Simulation summary

crystal & symmetry & case & method & remark & result \\
\hline
the reaction CH2CHCCH2* + O* → CH2CCHCH* + OH* on Ir(111) & - & - & r2SCAN+rVV10//rev-vdW-DF2 & not checked against measurements & surface reaction energy ΔE, each adsorbate in its own cell 0.21 eV \\
second activated complex formed as F⁻ breaks the Si–Ge bond of Si(OH)$_{3}$-GeH$_{3}$ (a cluster mimicking SiGe) in aqueous solution & - & 3 further explicit waters, etchant at 1 mol/L, associative path; at this point: Si-Ge breaks & ωB97M-V/SMD//B3LYP-D4 & - & Si-Ge WBO (bond to leaving group) 0.39; intrinsic atomic orbital (IAO) charge on the Si center 1.84 e; IAO charge q(Ge) of the leaving atom -0.26 e \\
orthorhombic nickel monosilicide (NiSi) & #62 & Al-O pair (Al on Si's site and O off-centre on a vacant Ni site), MnP-type lattice, 96-site simulation cell, pair at r = 3.64 Å, nominal site separation 4.09 Å, coordination shells share no host atoms, 3 Si around O & r²SCAN & - & d$_{min}$(O-Si) 1.74 Å; offset Δr(O) from the lattice site 1.12 Å \\
(2×1)-reconstructed Ge(100) surface with each dimer atom capped by a single H & - & etch step (*Ge)2(*GeH)GeH + HF(g) + H2O(g) → (*Ge)2GeHF + *GeH2 + H2O(g) (HF breaking the Ge-Ge dimer bond, with H2O as the proton's relay), A$_{cell}$ = 1.28 nm² & r2SCAN+rVV10 & its k-points omit Γ, so the gap may be too wide & lowest unoccupied eigenvalue of the reacted slab, referenced to the vacuum level, with no gas-phase products present -3.67 eV \\
I atom loss from gaseous CF$_{2}$ICF$_{2}$I to form CF$_{2}$ICF$_{2}$ & - & parent molecule: tetrafluoro-1,2-diiodoethane & CCSD(T)//ωB97X-D3(BJ) & not checked against measurements & BDE at 0 K 2.15 eV \\
clean MgO(100) slab & - & Si atom (bonded to N and 3 C) of intact adsorbed SiMe3(NMe2), adsorption density 0.71 nm⁻² & HSE06 ΔSCF on r2SCAN+rVV10 geometries & not checked against measurements & Si 2p3/2 core-level shift (CLS) referenced to Si with one N and 3 C neighbors in the free SiMe3(NMe2) molecule -0.13 eV \\
gas-phase dissociative electron attachment e⁻ + EtCHO → CH2CHO + CH3⁻ & - & parent molecule: propanal & CCSD(T)//ωB97X-D3(BJ) & not checked against measurements & thermodynamic energy threshold E$_{thr}$ at 0 K 3.48 eV \\
Mo(110), with half a layer of O in threefold hollows (2×1) & - & C atom (bonded to H, 2 C and Hf; one of 5 alike) of intact adsorbed HfCp(NMe2)3, coverage 0.89 per nm² & PBEsol ΔSCF on r2SCAN+rVV10 geometries & not checked against measurements; at best metastable, as a reacted form is lower; the hole is probably overscreened in this small cell; a charge-transfer final state, so the main line may lie higher & core-level C 1s binding-energy shift (relative to C bonded to H, 2 C and Hf in gaseous HfCp(NMe2)3, after adding the adsorbate-free surface's work function) 0.22 eV \\
an isolated pair of neutral N and Te atoms & - & lowest electronic state found, relative to the separate atoms & scalar-relativistic MP2 & not checked against measurements & interaction energy at a separation of 1 Å 66.23 eV; interaction energy at a separation of 1.1 Å 39.81 eV; interaction energy at a separation of 1.2 Å 22.50 eV; interaction energy at a separation of 1.3 Å 11.51 eV; interaction energy at a separation of 1.4 Å 4.788 eV; interaction energy at a separation of 1.5 Å 1.174 eV \\
bixbyite indium sesquioxide & #206 & nearest-neighbor N$_\text{O}$–F$_\text{O}$ pair, charge 0, C1 symmetry, atom: the defect's N, with 4 In as neighbours & r²SCAN & - & highest single-atom vibrational wavenumber with all other atoms frozen 641 cm^-1; Einstein wavenumber along the intermediate principal axis (all other atoms fixed) 553 cm^-1; lowest vibrational wavenumber from the single-atom partial Hessian (all other atoms frozen) 497 cm^-1 \\
clean monoclinic ZrO$_{2}$($\bar{1}$11) slab & - & Si atom (in H6NSi2; bonded to 3 H and N; one of 2 alike) of reacted trisilylamine (split into SiH3 (on O) and H6NSi2 (on Zr)), adsorption density 0.75 nm⁻² & r2SCAN ΔSCF on r2SCAN+rVV10 geometries & not checked against measurements; other products may be lower & chemical shift of the silicon 2p3/2 binding energy relative to silicon bound to 3 H and N in SiH$_{3}$(NSi$_{2}$H$_{6}$) vapour -1.36 eV; initial-state part of the Si 2p3/2 shift (relative to Si bonded to 3 H and N in gaseous SiH3(NSi2H6)) 0.03 eV; final-state (screening) part of the Si 2p3/2 shift (relative to Si bonded to 3 H and N in gaseous SiH3(NSi2H6)) -1.39 eV \\
Si$_{22}$C$_{22}$O$_{33}$H$_{66}$ model of organosilicate glass (SiCOH) with a methyl-to-silicon ratio of 1 & - & one triplet O2 molecule, static geometry at the minimum-energy site of one simulation cell, centre 2.45 Å from the closest atom of the guest-free glass, closest contact O···H = 2.72 Å & r2SCAN+rVV10 & the glass is a bond-switching model; the search can miss sites where the gas takes an electron or reacts & sum of the net Bader charges of the molecule's atoms -0.03 e; spin population on the molecule normalised to that of the free molecule 0.99; intramolecular bond distance 1.224 Å; max. glass-atom displacement 0.28 Å; E$_{strain}$ (glass) 0.02 eV \\